Simulation summary

At the PBEsol level, CdSbP (C2) (ε_[100] = +0.5%, uniaxial) shows a lowest Γ-point phonon frequency excluding acoustic modes (imaginary reported as negative) of 45.42 cm-1.

According to MACE-MPA-0 (machine-learned potential), InCuHf (P6_3/mmc) has a lowest Γ-point phonon frequency excluding acoustic modes (imaginary reported as negative) of -62.29 cm-1.

According to PET-MAD-S 1.6 (machine-learned potential), InPtCa2 (P4/mmm) has a lowest Γ-point phonon frequency excluding acoustic modes (imaginary reported as negative) of 79.75 cm-1.

At the PET-OMat-S (machine-learned potential) level, Y2Pt3Si (R-3m) shows a lowest Γ-point phonon frequency excluding acoustic modes (imaginary reported as negative) of 56.03 cm-1.